formula  symmetry  case  theory  result
MoNi  -  (110) thin film, ~11 Å slab cut parallel to {100} of the cubic parent structure, with Pt occupying the outermost Ni sites  PBEsol  mean nearest-neighbour (NN) spacing 2.594 Å; height difference Δz between the highest and lowest atoms 9.296 Å; nearest-neighbour distance from a substitution site to the rest of the slab 2.615 Å
WMo2  Fmmm  (100) surface, 6.3 Å film  PBEsol  mean nearest-neighbour (NN) spacing 2.573 Å; slab thickness between the outermost nuclei 4.410 Å; min. internuclear distance 2.544 Å
(110)-oriented magnesia surface  -  thickness t = 8.8 Å  LDA  mean nearest-neighbour (NN) spacing 2.015 Å; slab thickness between the outermost nuclei 7.272 Å; min. internuclear distance 1.987 Å
(001)-oriented B33 HfNi surface  Cmcm  thickness t = 4.1 Å  PBE  mean nearest-neighbour (NN) spacing 2.494 Å; slab thickness between the outermost nuclei 1.961 Å; min. internuclear distance 2.494 Å
(11-20)-oriented AlInCO surface  P3m1  thickness t = 6.9 Å  PBEsol  mean nearest-neighbour (NN) spacing 1.917 Å; slab thickness between the outermost nuclei 5.870 Å; min. internuclear distance 1.788 Å
(100)-oriented Co3Pd4 surface  C2/m  thickness t = 5.2 Å  LDA  mean nearest-neighbour (NN) spacing 2.485 Å; slab thickness between the outermost nuclei 4.233 Å; min. internuclear distance 2.481 Å
WTiSi2  Imm2  (100) surface, 4.6 Å film  PBEsol  mean nearest-neighbour (NN) spacing 2.519 Å; slab thickness between the outermost nuclei 3.174 Å; min. internuclear distance 2.469 Å
(110)-oriented L21 Co2NiGe surface  -  thickness t = 7.9 Å  PBEsol  mean nearest-neighbour (NN) spacing 2.399 Å; slab thickness between the outermost nuclei 6.237 Å; min. internuclear distance 2.370 Å
(11-20)-oriented TiTa3C3 surface  R3m  thickness t = 7.7 Å  LDA  mean nearest-neighbour (NN) spacing 2.060 Å; slab thickness between the outermost nuclei 6.131 Å; min. internuclear distance 2.008 Å
(0001)-oriented omega-zirconium surface  P6/mmm  thickness t = 11.4 Å  PBEsol  mean nearest-neighbour (NN) spacing 2.947 Å; slab thickness between the outermost nuclei 8.961 Å; min. internuclear distance 2.868 Å
rutile (titania)  -  (100) face, thickness t = 9.2 Å  r2SCAN  mean nearest-neighbour (NN) spacing 1.855 Å; slab thickness between the outermost nuclei 8.809 Å; min. internuclear distance 1.835 Å
Fe3Ni  -  (111) thin film, around 8 angstroms thick, outermost iron swapped out for platinum  PBEsol  mean nearest-neighbour (NN) spacing 2.471 Å; height difference Δz between the highest and lowest atoms 6.485 Å; nearest-neighbour distance from a substitution site to the rest of the slab 2.477 Å
(10-10)-oriented TiNbC2 surface  R-3m  thickness t = 5.4 Å  PBE  mean nearest-neighbour (NN) spacing 2.019 Å; slab thickness between the outermost nuclei 4.192 Å; min. internuclear distance 1.995 Å
Hf3Ge2  P4/mbm  (100) surface, 3.5 Å film  PBEsol  mean nearest-neighbour (NN) spacing 2.742 Å; slab thickness between the outermost nuclei 2.071 Å; min. internuclear distance 2.632 Å
nickel monosilicide  -  (001) thin film, around 14 angstroms thick, outermost nickel swapped out for platinum  PBEsol  mean nearest-neighbour (NN) spacing 2.276 Å; height difference Δz between the highest and lowest atoms 13.00 Å; nearest-neighbour distance from a substitution site to the rest of the slab 2.386 Å
(110)-oriented LiAg2Cd surface  P4/mmm  thickness t = 9.1 Å  PBEsol  mean nearest-neighbour (NN) spacing 2.753 Å; slab thickness between the outermost nuclei 7.689 Å; min. internuclear distance 2.687 Å